{"formula": "orthorhombic HfNTi", "sg": "Cmmm, orthorhombic", "case": "neutral vacancy on the N sublattice (V(N)) (next to 2 Hf and 4 Ti), 24-atom cell, from the pure elements", "xc": "DFT (r2SCAN)", "E_form [eV]": 4.34}
{"formula": "trigonal CdHgSeTe(11-20) surface", "sg": "P3m1, trigonal", "case": "4.6 Å film", "xc": "DFT (r2SCAN)", "VBM depth below vacuum [eV]": 5.73}
{"formula": "trigonal ordered Ga0.5Al0.5Sb(11-20) surface", "sg": "P3m1, trigonal", "case": "11.0 Å film", "xc": "PET-OMat-S (machine-learned potential)", "specific surface energy [J/m^2]": 0.44}
{"formula": "monoclinic SSeSn", "sg": "Cm, monoclinic", "case": "nanosheet, 1 layer", "xc": "rev-vdW-DF2", "remark": "doubtful", "EA [eV]": 5.44}
{"formula": "rhombohedral ordered Ge0.75Si0.25O2", "sg": "R-3, rhombohedral", "case": "Ga-on-Ge substitution (Ga(Ge)), 1 in 6", "xc": "SevenNet-l3i5 (machine-learned potential)", "substitution energy [eV]": 0.50}
{"formula": "trigonal C5GePb3Si3", "sg": "P3m1, trigonal", "case": "neutral vacancy on the Si sublattice (V(Si)) (site 3 of 3), 36-atom cell", "xc": "DFT-PBEsol", "remark": "doubtful: the moment doesn't fit the electron count, so bands are partly filled on this k-mesh", "net magnetic moment of the simulation cell (spin only) [μ_B]": 0.500, "largest on-site spin moment [μ_B]": 0.026}
{"formula": "orthorhombic NbS4Ti", "sg": "Cmmm, orthorhombic", "xc": "DFT-PBEsol", "volume [Å³ per atom]": 19.3}
{"formula": "Ti2NbMoAl12", "sg": "Pmmm", "case": "neutral Al vacancy (site 3 of 6), 32-atom cell, from the pure elements", "xc": "PET-OMat-S (machine-learned potential)", "E_form [eV]": 1.83}
{"formula": "orthorhombic CLi", "sg": "Immm, orthorhombic", "case": "Ga-on-C substitution (Ga(C)), 1 in 16", "xc": "DFT-PBEsol", "net magnetic moment of the simulation cell (spin only) [μ_B]": 1, "largest on-site spin moment [μ_B]": 0.264}
{"formula": "monoclinic BrMnS2Sb(010) surface", "sg": "C2/m, monoclinic", "case": "3.8 Å film", "xc": "DFT-PBEsol", "mean NN distance [Å]": 2.439, "film thickness t from the outermost nuclear positions [Å]": 2.912, "separation of the closest pair of atoms [Å]": 2.412}
{"formula": "orthorhombic AlO4Ta(010) surface", "sg": "Pbcn, orthorhombic", "case": "11.3 Å film", "xc": "HSE06@PBE", "EA [eV]": 2.99}
{"formula": "rock-salt FNa(001) surface", "case": "11.7 Å film", "xc": "DFT-PBE", "specific surface energy [J/m^2]": 0.26}
{"formula": "MgHgZnTe3", "sg": "P3m1", "xc": "DFT-PBEsol", "bulk modulus B [GPa]": 42}
{"formula": "MoSeS", "sg": "P-3m1", "case": "neutral H interstitial, under +3.6% of biaxial strain in the (0001) plane (on the ordered crystal's own axes), 24-atom cell", "xc": "rev-vdW-DF2", "maximum host-atom displacement Δr_max [Å]": 0.033}
{"formula": "rhombohedral AlGa2In2P5", "sg": "R3m, rhombohedral", "xc": "PET-OMat-S+D3(BJ) (machine-learned potential)", "C44 [GPa]": 33.90, "polycrystalline Poisson's ratio ν (Hill average)": 0.277, "empirical Vickers hardness estimate [GPa]": 5.908, "polycrystalline longitudinal sound velocity [km/s]": 5.553, "shear sound speed (polycrystalline) [km/s]": 3.086, "elastic-constant Debye temperature TD [K]": 363.7}
{"formula": "YLuB4C4", "sg": "P4/m", "xc": "rev-vdW-DF2", "density of states N(E) averaged over approximately EF ± 0.4 eV [states/eV per atom]": 0.165}
{"formula": "rhombohedral N2VZr(10-10) surface", "sg": "R-3m, rhombohedral", "case": "4.5 Å film", "xc": "DFT (r2SCAN)", "work function [eV]": 3.92}
{"formula": "hexagonal ordered Mg0.5Zn0.5Se(10-10) surface", "sg": "P63mc, hexagonal", "case": "10.8 Å film", "xc": "hybrid DFT (HSE06)", "EA [eV]": 3.98}
{"formula": "B2 AlIr", "case": "neutral Al-on-Ir antisite (Al(Ir)), 32-atom cell, Al-rich", "xc": "RPBE", "remark": "doubtful: it includes the strain energy of another functional's geometry", "E_form [eV]": 0.27}
{"formula": "orthorhombic GePb3SSeTe2", "sg": "Pmm2, orthorhombic", "xc": "DFT-PBE", "hole effective mass mh* harmonically averaged over directions [m₀]": 0.157}
{"formula": "TiNbCN", "sg": "R3m", "case": "neutral Nb vacancy, 28-atom cell, from the pure elements", "xc": "DFT-PBEsol", "E_form [eV]": 3.75}
{"formula": "monoclinic GaAlO3", "sg": "C2/m", "case": "(001) surface, 11.0 Å film", "xc": "DFT (LDA)", "EA [eV]": 5.50}
{"formula": "MnP-type CrP(001) surface", "sg": "Pnma, orthorhombic", "case": "8.9 Å film", "xc": "DFT-PBE", "remark": "doubtful", "magnetic moment per atom [Bohr magnetons per atom]": 0.40}
{"formula": "B20 RuGe", "sg": "P213", "case": "(001) surface, 12.2 Å film", "xc": "PET-OMAD-S (machine-learned potential)", "specific surface energy [J/m^2]": 1.88}
{"formula": "VAl", "sg": "P-6m2", "case": "neutral V vacancy, 36-atom cell", "xc": "DFT-PBEsol", "density of states N(E) averaged over approximately EF ± 0.4 eV [states/eV per atom]": 0.804}
{"formula": "tetragonal GeSbZr(100) surface", "sg": "P4/nmm, tetragonal", "case": "7.6 Å film", "xc": "DFT-PBEsol", "work function [eV]": 4.08}
{"formula": "tetragonal HfSSi", "sg": "P4/nmm, tetragonal", "xc": "DFT (r2SCAN)", "remark": "doubtful: it includes the strain energy of another functional's geometry", "formation energy per atom [eV/atom]": -1.27}
{"formula": "tetragonal CHf5N4", "sg": "I4/m, tetragonal", "xc": "DFT-PBE", "a-axis lattice constant [Å]": 7.210, "lattice constant c [Å]": 4.556, "mass density [g/cm3]": 13.47, "mean NN distance [Å]": 2.263, "separation of the closest pair of atoms [Å]": 2.256}
{"formula": "α-Ti", "sg": "P63/mmc, hexagonal", "xc": "DFT-PBEsol", "density of states N(E) averaged over approximately EF ± 0.4 eV [states/eV per atom]": 1.242}
{"formula": "Ge2HSi", "case": "nanosheet, with F for the outermost H", "xc": "hybrid DFT (HSE06)", "calculated bandgap [eV]": 1.40}
{"formula": "monoclinic GeN8Si2Sn3", "sg": "Pm, monoclinic", "case": "Sb-on-Si substitution (Sb(Si)) (site 1 of 2), 1 in 4", "xc": "DFT (LDA)", "remark": "doubtful", "substitution energy [eV]": 4.92}
{"formula": "Sn3Si2GeO12", "sg": "P1", "xc": "DFT-PBE", "formation energy per atom [eV/atom]": -1.85}